- NbTeBr3 [P2/c], As substituting for Te, 1 in 8: r²SCAN (remark: doubtful: it includes the strain energy of another functional's geometry) ΔE_sub 0.58 eV
- Ta2NbMoC3 (tantalum niobium molybdenum carbide) [R3m, #160], Zr_Ta defect (3-fold site), site fraction 1/8: MACE-MPA-0 (machine-learned potential) ΔE_sub -0.35 eV
- Ga2AlAs3 (gallium aluminum arsenide) [C222_1, #20], Zn_Ga defect (site 1 of 2), site fraction 1/8: r²SCAN ΔE_sub 0.90 eV
- Fr3Ag3Sb2 (francium silver antimonide) [R-3m, #166], Hg_Ag defect, site fraction 1/12: PET-MAD-S 1.6 (machine-learned potential) ΔE_sub 0.16 eV